a free-standing (100) film of 8 cation layers cut from tetragonal (P42/nmc) HfO2 (indexed on a 3.6 × 3.6 × 5.2 Å cell, with 1 × (O replaced by NH) on each face per 37 Å² cell) was studied in r2SCAN on r2SCAN+rVV10 geometries (remark: not checked against measurements; it may have no barrier to the lower form; only metastable), where its surface energy (mean of both faces, relative to the crystal and free NH3 and H2O at 0 K) equals 2.12 J/m^2 and its excess energy over the bulk monoclinic (P21/c) polymorph and free NH3 and H2O molecules at 0 K equals 755.2 meV per cation.